First-principles data

B<sub>8</sub>Cr<sub>3</sub>V [P6/mmm] was studied in DFT-PBEsol, where its stiffness matrix element C13 equals 177.1 GPa, its stiffness matrix element C33 equals 302.8 GPa, its stiffness matrix element C44 equals 193.9 GPa, its highest Gamma-point phonon wavenumber of the calculated cell equals 954.8 cm^-1, its max. atomic spin moment m<sub>s</sub> equals 0.741 Bohr magnetons and its excess enthalpy over a mechanical mixture of P6/mmm VB<sub>2</sub> and P6/mmm CrB<sub>2</sub> equals -1.710 meV per atom.
ordered Ga<sub>0.25</sub>Al<sub>0.5</sub>In<sub>0.25</sub>P<sub>0.25</sub>As<sub>0.75</sub> [Pm] was studied in SevenNet-l3i5+D3(BJ) (machine-learned potential), where its excess enthalpy over a mechanical mixture of Pmm2 GaAl<sub>3</sub>PAs<sub>3</sub> and Pmm2 GaIn<sub>3</sub>PAs<sub>3</sub> equals 6.001 meV per atom.